gas-phase negative ion formation via e⁻ + SF3 → SF2⁻ + F
functional: CCSD(T)//ωB97X-D3(BJ)
remark: not checked against measurements
0 K thermochemical limit for the reaction: 0.87 eV

gaseous AsN, name: arsenic mononitride
functional: ωB97M-V//ωB97X-D3(BJ)
vertical ionization energy: 11.23 eV
adiabatic ionisation potential (AIP): 11.14 eV

bcc W(100) under a thin melt-quenched Ta layer, layer with 30 atoms nm⁻², mean of 2 structures, cell cross-section 161 Å²
functional: r2SCAN + Boltzmann transport
remark: this method missed its lab check; a learned potential made the layer; the bare face reconstructs in this cell; so thin a layer can crystallize, which makes the result depend on the cell; the samples are probably one ordered structure
degree of diffuse electron scattering, 1 - p (0 when purely specular): 0.602
surface-scattering contribution to the resistivity–thickness product per surface, thick-film limit: 11.70 μΩ cm nm

methylated amorphous SiO2 (a model of SiOCH), with 2.8 Si-CH3 and 1.4 OH per nm², reaction RuCpEt(CO)2 → Ru(C5H5)Et(CO)* + CO (RuCpEt(CO)2 = dicarbonyl(cyclopentadienyl)(ethyl)ruthenium) at a full inhibitor layer of bis(dimethylamino)dimethylsilane (bound by SiMe2(NMe2)2 + H* → SiC4H12N* + C2H7N; 0.7 per nm²), 1.45 nm² cell
functional: optB88-vdW//r2SCAN+rVV10
remark: not checked against measurements; from a constrained structure, not a true saddle; one patch of a glass that a learned potential made; the slab may have a lower form
transition-state energy relative to the separated reactants: 1.97 eV
transition-state energy relative to the adsorbed state: 2.85 eV
increase in TS energy caused by the inhibitor, relative to the uninhibited surface, each at its best site: 0.86 eV

a-TiO2 with an OH site density of 4.1 sites/nm², reaction O-H* + MoO2Cl2 → O-MoO2Cl* + HCl at a full inhibitor layer of trimethoxy(propyl)silane (bound by Si(nPr)(OMe)3 + H* → SiC5H13O2* + CH4O; 2.0 per nm²), supercell area 1.46 nm², p_gas = 10 Pa
functional: transition-state theory on rev-vdW-DF2//r2SCAN+rVV10
remark: not checked against measurements; from a constrained structure, not a true saddle; one patch of a glass that a learned potential made; the products lie above the transition state; with estimated vibrations
Arrhenius activation energy Ea with the adsorbed state as initial state, T = 400 °C: 0.62 eV
log10(k/s⁻¹) from the adsorbed state at 400 °C: 8.6
log10 γ (γ = reaction probability per collision) at 400 °C: -0.9

single molybdenum adatom on suspended monolayer InSe without defects
functional: HSE06+rVV10 on r2SCAN+rVV10 geometries
remark: not checked against measurements; the top is a crossing of two electronic states; a trap on the path costs more to leave; the highest hop lies on one face, not in the crossing; assumes that the spin changes freely
Eb for penetration through the sheet, from the landing site: 0.19 eV

amorphous InGaZnO4, Ga atom (bonded to 4 O; 3.89 Å from the defect) at interstitial H (charge -1; as H on metal; nearest metals Zn at 1.7 Å, In at 2.1 Å, Zn at 2.9 Å, Ga at 3.0 Å and In at 3.2 Å)
functional: LAK on r2SCAN geometries
remark: such values missed their lab check; a learned potential made the glass; usually not the lowest form at this charge; includes a lasting rearrangement of the glass
nuclear quadrupole coupling constant C_Q of ⁷¹Ga: 9.3 MHz

gas-phase oxygen transfer MoCp2 + N2O → MoOCp2 + N2
functional: PW6B95-D3(BJ)//ωB97X-D3(BJ)
remark: the same calculation in ωB97M-V missed its lab check on activation energies; spin-contaminated
enthalpic barrier at 298 K from infinitely separated reactants along the singlet reaction path: -48.5 kJ mol⁻¹

amorphous InGaZnO_x (In/Ga/Zn molar ratio 1/3/2), O atom (bonded to 2 Ga and 1 Zn at 1.80 to 1.92 Å), pristine, quenched model 2
functional: r²SCAN
remark: such values missed their lab check; a learned potential made the glass
¹⁷O quadrupolar coupling constant C_Q: 5.38 MHz
asymmetry parameter η of the electric field gradient tensor: 0.48

β-silicon nitride, Nb replacing Si (Nb(Si)), total spin moment of 1 μB in the 0 charge state and 2 μB in the -1 charge state
functional: HSE06
remark: such values missed their lab check
Franck–Condon energy EFC in final charge state 0, from the ground-state geometry of initial charge state -1: 0.82 eV
dimensionless Huang–Rhys coupling constant S for the defect relaxing in charge state 0 from its charge -1 geometry: 18
effective phonon energy ħΩ in charge state 0, along the 0/-1 configuration coordinate: 37 meV
Franck–Condon energy EFC in final charge state -1, from the ground-state geometry of initial charge state 0: 0.82 eV
dimensionless Huang–Rhys coupling constant S for the defect relaxing in charge state -1 from its charge 0 geometry: 18
effective phonon energy ħΩ in charge state -1, along the 0/-1 configuration coordinate: 38 meV

fcc copper, diffusion of Cu-site Si via Cu vacancies, path: the lowest for long-range travel
functional: r²SCAN
remark: a rival form or path lies close; the same calculation in PBEsol missed its lab check
lowest eigenvalue of the saddle-point elastic dipole tensor relative to the orientation-averaged ground state (positive for lattice expansion): -0.8 eV
middle eigenvalue of ΔP = P_saddle − ⟨P_ground state⟩, with ⟨ ⟩ the average over orientations (positive for lattice expansion): 1.4 eV
maximum eigenvalue of the elastic dipole difference P_saddle − ⟨Pgs⟩, with ⟨ ⟩ the average over orientations (positive = expansive): 5.7 eV

As substituting for N at the 180° domain wall on (11-20) in wurtzite AlN, inversion boundary with armchair structure, defects carrying charge 0, one in each 107 Å² of the wall plane
functional: r2SCAN+rVV10
minimum As bond length at the lowest-energy domain-wall site: 2.23 Å
Bader charge of As at its most stable site at the domain wall: -2.31 e
shortest As bond length in the preferred domain: 2.23 Å
As Bader charge in the more stable domain: -2.31 e

amorphous In-Ga-O with In:Ga = 3:1, O atom (bonded to 4 In; 3.07 Å from the defect) at an O vacancy holding one H (charge +1; as H on metal; the missing O was bonded to 3 In; nearest metals In at 2.0 Å, In at 2.1 Å, In at 2.2 Å, In at 3.7 Å and In at 3.7 Å)
functional: LAK on r2SCAN geometries
remark: such values missed their lab check; a learned potential made the glass
¹⁷O quadrupolar coupling constant C_Q: -2.35 MHz

ZrCl4 adsorbed on single-layer WSe2 without a substrate, 0.66 intact molecules per nm²
functional: ωB97M-V//r2SCAN+rVV10
remark: not checked against measurements
adsorption energy (negative if bound): -0.57 eV

a rearranged form of fluorinated monoclinic ZrO2(-111), with F, after adsorbing 6.0 HF per nm², 1.33 nm² cell
functional: r2SCAN+rVV10
remark: a rebuilt layer, which a real surface needn't reach; from a provisional projection
average ICOHP of intact back bonds to F and O before modification, for surface Zr that bonds to 1 added F: -3.47 eV
modified-surface average ICOHP of uncleaved back bonds to fluorine and oxygen, for surface zirconium bound to 1 of the introduced fluorine atoms: -3.72 eV

ordered Hf0.5Zr0.5O2 [Pc, No. 7], Mn replacing Hf (Mn(Hf)), ordered phase of the alloy, minimum-energy defect configuration at each q
functional: r²SCAN
remark: not checked against measurements
Ω_rel for q = -1 with EF at the valence-band maximum: -1.8 Å^3
relaxation volume ΔV_rel of the -1 charge state, Fermi energy at the conduction band edge: -3.9 Å^3